When SiH3(NSi2H6) adsorbed on a full inhibitor layer of butanethiol (bound by BuSH → C4H9S* + ½ H2; 6.1 per nm²) on bare Cu(111) (1.48 nm² cell) is calculated with r2SCAN+rVV10 (remark: not checked against measurements), the molecular ΔE_ads (negative for binding) is -0.28 eV.
When MoCl5 adsorbed on F-covered TiN(111) with all sites of the next N plane occupied by F (0.93 nm² of surface per supercell) is calculated with optB88-vdW//r2SCAN+rVV10 (remark: not checked against measurements), the molecular ΔE_ads (negative for binding) is -0.76 eV.
When tricarbonyl(trimethylenemethane)ruthenium adsorbed on a full inhibitor layer of 1,3-diisopropylimidazol-2-ylidene (bound by IiPr + H* → C9H17N2*; 0.7 per nm²) on SiOCH, modeled as methylated amorphous SiO2 with 2.8 Si-CH3 and 1.4 OH per nm² (1.45 nm² of surface per supercell) is calculated with r2SCAN+rVV10 (remark: not checked against measurements; one patch of a glass that a learned potential made; the slab may have a lower form), the molecular ΔE_ads (negative for binding) is -0.55 eV.
We ran r2SCAN+rVV10 on MoCl5 adsorbed on a full inhibitor layer of (dimethylamino)trimethylsilane (bound by SiMe3(NMe2) → SiC3H9* + C2H6N*; 1.1 per nm²) on Ru(0001), with a quarter layer of O in hcp hollows (2×2) (1.76 nm² cell) (remark: not checked against measurements; the inhibitors move aside, over an unknown barrier) and found that its molecular ΔE_ads (negative for binding) is -4.31 eV.
When tricarbonyl(trimethylenemethane)ruthenium adsorbed on chlorinated monoclinic HfO2(-111), with 2.3 terminal Cl and 6.9 bridging Cl per nm² (1.31 nm² cell) is calculated with optB88-vdW//r2SCAN+rVV10 (remark: not checked against measurements; includes the strain of a crowded layer), the molecular ΔE_ads (negative for binding) is -0.62 eV.
We ran r2SCAN+rVV10 on MoCl5 adsorbed on a full inhibitor layer of acetone (bound by acetone → C3H5O* + ½ H2; 4.7 per nm²), less one molecule per cell, on bare W(110) (1.48 nm² cell) (remark: not checked against measurements; the inhibitors move aside, over an unknown barrier) and found that its molecular ΔE_ads (negative for binding) is -2.94 eV.
When Mo(CO)6 adsorbed on a full inhibitor layer of octylphosphonic acid (bound by OctPO3H2 → OctPO3H2*; 4.5 per nm²) on a-Al2O3 (7.2 OH/nm²) (1.11 nm² of surface per supercell) is calculated with optB88-vdW//r2SCAN+rVV10 (remark: not checked against measurements; one patch of a glass that a learned potential made; the reference layer relaxed to a lower form; the slab has a lower form), the molecular ΔE_ads (negative for binding) is -0.68 eV.
When H2 adsorbed on Si(100)-(2×1), with one H on each dimer atom, carrying the product of Mo(cht)(CO)3 → Mo(cht)(CO)2* + CO (1.18 nm² of surface per supercell) is calculated with rev-vdW-DF2//r2SCAN+rVV10 (remark: not checked against measurements), the molecular ΔE_ads (negative for binding) is -0.06 eV.